Computed values

Formula & Symmetry & Case & Method & Remark & Result \\
\hline
MgCd2Hg2S5 & I-4m2 & (100) surface, 4.1 Å film & DFT (LDA) & - & calculated smallest direct gap 2.041 eV \\
monoclinic Ag2 Au3 In1 & C2 & - & BLYP & - & mean density of states in a window of roughly ±0.4 eV centred on E$_F$ 0.305 states/eV per atom \\
ScCuOS & R-3m & (11-20) surface, 7.2 Å film & DFT (r2SCAN) & - & electron affinity 3.78 eV \\
Heusler ScPd$_2$Sn(110) surface & - & d$_{slab}$ = 11.5 Å & r2SCAN+SOC & - & mean density of states in a window of roughly ±0.2 eV centred on E$_F$ 0.444 states/eV per atom \\
hexagonal Ag2 Pd1 Sn1(11-20) surface & P-6m2 & d$_{slab}$ = 6.0 Å & DFT (r2SCAN) & - & mean distance to the closest neighbouring atom 2.750 Å; film thickness (nucleus to nucleus) 4.667 Å; closest atom–atom distance 2.664 Å \\
PbPo & Fm-3m & (001) surface, 9.9 Å film & HSE12s & - & calculated VBM–CBM gap 0.79 eV \\
tetragonal Ni1 Pt1 Ti1 Zn1 & I-4m2 & - & hybrid DFT (HSE06) & - & calculated VBM–CBM gap 0.00 eV \\
RuNi3Al4 & P4/mmm & (110) surface, 4.2 Å film & N12 & doubtful: it includes the strain energy of another functional's geometry & surface energy 2.14 J m-2 \\
tetragonal As4 Bi1 La5 & I4/mmm & - & DFT-PBEsol & without LO-TO splitting & highest-frequency Γ mode without LO–TO splitting 177 cm-1 \\
Ca3Zn & Cmcm & neutral B interstitial, 24-atom cell & hybrid DFT (HSE06) & - & mean density of states in a window of roughly ±0.4 eV centred on E$_F$ 0.731 states/eV per atom \\
monoclinic Cu4 Sn1 Zn8 & C2/m & neutral missing zinc atom (14-fold site), 26-site supercell, all Δμ = 0 relative to the elemental phases & hybrid DFT (HSE06) & doubtful: it includes the strain energy of another functional's geometry & E$_f$ 0.47 eV \\
MgAg2Cu & I4/mmm & (100) surface, 8.0 Å film & hybrid DFT (HSE06) & - & mean density of states in a window of roughly ±0.2 eV centred on E$_F$ 0.285 states/eV per atom \\